Computed values

Task: estimate the r2SCAN+rVV10 result for rhombohedral HfSn$_2$S$_3$Se$_3$ in R3.
Answer: hole mass (harmonic mean over directions) 0.448 m_e

Q: What does LDA give for BiNO2F6 in Cmmm (remark: doubtful: it relaxed to a cell whose proportions differ from the given one's by over 8%)?
A: The hole mass (harmonic mean over directions) is 3.219 m_e.

Task: estimate the r2SCAN+rVV10 result for ReVMo2S8 in No. 44 ((010) in-plane biaxial strain of +2.4%, no out-of-plane cell relaxation) (remark: doubtful: the gap is so narrow that the bands may be inverted).
Answer: hole mass (harmonic mean over directions) 0.748 m_e

Q: What does r2SCAN+D3(BJ) give for trigonal SnZnSe$_2$ in P3m1?
A: The hole mass (harmonic mean over directions) is 0.317 m_e.

Q: What does WC give for orthorhombic Cs$_4$Li$_2$PBi in Amm2 (remark: doubtful)?
A: The hole mass (harmonic mean over directions) is 1.368 m_e.

Q: What does PBEsol give for rhombohedral BaZnC$_2$O$_6$ in R$\bar{3}$m?
A: The hole mass (harmonic mean over directions) is 1.721 m_e.

Q: What does rVV10 give for monoclinic C$_7$H$_4$NiO$_2$S$_7$ in C2/c (at p = 4 GPa)?
A: The hole mass (harmonic mean over directions) is 3.055 m_e.

Q: What does PBEsol+D3 give for monoclinic C$_{12}$H$_{16}$CdN$_2$O$_8$ in C2/m (remark: doubtful)?
A: The hole mass (harmonic mean over directions) is 4.707 m_e.

Q: What does r2SCAN+rVV10 give for In2PbCl2Br2 in C2/m (+2.4% biaxial strain in the (001) plane)?
A: The hole mass (harmonic mean over directions) is 0.732 m_e, the energy relative to the unstrained cell is 1.686 meV/atom and the mean in-plane stress, positive in tension is 0.336 GPa.

Task: estimate the PBEsol+D3(BJ) result for triclinic Mg$_2$SiGeP$_2$As$_2$ in P1 (P1-type order, 58% pairs of dissimilar atoms).
Answer: hole mass (harmonic mean over directions) 0.284 m_e

Task: estimate the HSE06 result for hexagonal LiO in P63/mmc (-0.75% uniaxial strain along [1-100]) (remark: doubtful).
Answer: hole mass (harmonic mean over directions) 2.865 m_e

Task: estimate the r2SCAN result for orthorhombic S in Cmcm.
Answer: hole mass (harmonic mean over directions) 1.447 m_e